SnCu3O5 [P1]; r2SCAN+rVV10; volume 10.7 Å3/atom
Cr2O3 [P6322]; r2SCAN+U; theoretical density 5.20 g/cm3; energy relative to the most stable decomposition products 47 meV atom⁻¹ [experiment: Cr2O3 (hexagonal, R-3c): density 5.22 g/cm³ (298 K)]
VSiF7 [P1]; r2SCAN+U+rVV10; heat of formation -3.27 eV/atom
yttrium sesquiselenide [Immm]; r2SCAN+rVV10; total magnetic moment per atom 0.00 Bohr magnetons per atom
NiBi6Sr5O12Cl6 [Amm2]; HSE06; calculated band gap 3.41 eV
Lu2CoRu3 [R-3m], (01-12) surface; r²SCAN; E_surf 2.13 J/m²
La2SbSe [R-3m]; r²SCAN; total magnetic moment per atom 0.00 Bohr magnetons per atom
ScSbF6 [P21]; r2SCAN+rVV10; heat of formation -3.34 eV/atom
MnFe2Si [Fm-3m]; r²SCAN; heat of formation -0.18 eV/atom
Mg19C3N7S2I [P63/mmc]; r²SCAN; theoretical density 2.77 g/cm3; E_coh 3.68 eV/atom
NiZnSb2O5 [P-1]; r2SCAN+U+rVV10; volume 13.9 Å3/atom
Be3LiBO5 [P21]; HSE06; calculated band gap 9.63 eV